Calculated properties

Formula  Symmetry  Case  Functional  Remark  Result
amorphous In-Ga-Zn-O (In:Ga:Zn = 1:3:6)  -  Zn atom (neighbours O at 1.96, 2.01, 2.16 and 2.20 Å; H at 1.73 Å; nearest metal Ga at 3.09 Å; 1.73 Å from the defect) at an O vacancy holding one H (charge 0; as H on metal; the missing O was bonded to 1 Ga and 2 Zn; nearest metals Ga at 1.7 Å, Zn at 1.8 Å, Zn at 2.2 Å, Zn at 2.6 Å and Ga at 3.2 Å)  LAK on r²SCAN geometries  a learned potential made the glass; this form is never the stable one in HSE06  net s spin on the atom (in its PAW sphere) 0.009 electrons; net p spin on the atom (in its PAW sphere) 0.018 electrons; net d spin on the atom (in its PAW sphere) 0.011 electrons
5-layer stack of BN in Ab Bc Ca Ab Ba stacking  -  stacking written from the bottom layer up, anion sites capitalized  DFT-LDA  not checked against measurements; the LDA lacks long-range dispersion  interlayer binding energy (per interface) 10.19 meV/Å²
F in place of O in the a-HfO2 stack between TiN(001) electrodes  -  distance to the outermost electrode plane 8.5 Å, interface 1, in am-HfO2, coordination 3 Hf, sheet density 8.6×10¹³ cm⁻²  LAK  one site in one model; not checked against measurements  formation energy at the electrode's Fermi level (against F2 molecules and O2 molecules) 0.60 eV
AlMo3  No. 223  fluorine trapped by the aluminum vacancy, F neighboring 5 Mo, incl. Al vacancy formation, μ_F from HF with H2 as product, μ_Al from pure Al  RPBE on rescaled r²SCAN geometries  not checked against measurements  solution energy (without zero-point energy) 5.27 eV; solution energy (with zero-point energy from r2SCAN) 5.21 eV
m-ZrO2(-111) hydroxylated with 4.5 bridging OH nm⁻²  -  butylphosphonic acid adsorbed, surface cell area 1.33 nm²  rev-vdW-DF2//r²SCAN+rVV10  not checked against measurements; includes a rearrangement of the surface  molecular adsorption energy (negative if bound) -2.23 eV
gas-phase dissociative electron attachment e⁻ + SnCl3(NEt2) → SnCl2(NEt2) + Cl⁻  -  -  PBE0-D3(BJ)//ωB97X-D3(BJ)  not checked against measurements  thermochemical threshold energy at 0 K -0.30 eV
neutral Ta atom interacting with a neutral Bi atom in vacuum  -  lowest state identified, negative values mean the bismuth end is negative  scalar-relativistic r²SCAN  -  dipole moment (0.45 Å apart) 0.48 D; dipole moment (0.5 Å apart) -2.97 D; dipole moment (0.6 Å apart) -5.94 D; dipole moment (0.7 Å apart) -5.28 D; dipole moment (0.8 Å apart) -4.64 D; dipole moment (0.9 Å apart) -4.49 D
InGaZnO4 (amorphous)  -  O atom (neighbours Zn at 2.06 Å (which has 4 O), In at 2.11 Å (5 O), In at 2.15 Å (5 O), In at 2.24 Å (6 O); 2.32 Å from the defect) at an O vacancy (charge +2; the missing O was bonded to 2 In, 1 Ga and 1 Zn; nearest metals In at 2.3 Å, In at 2.3 Å, Zn at 2.5 Å, Ga at 2.9 Å and Ga at 3.2 Å)  r2SCAN meta-GGA  not checked against measurements; a learned potential made the glass; without the cell's charged background, about 0.2 eV higher per unit of positive charge; with the core hole its sign may differ  initial-state O 1s binding-energy shift (relative to its element's mean in the defect-free film) 1.08 eV; initial-state O 1s binding-energy shift (relative to the same atom without the defect) 0.81 eV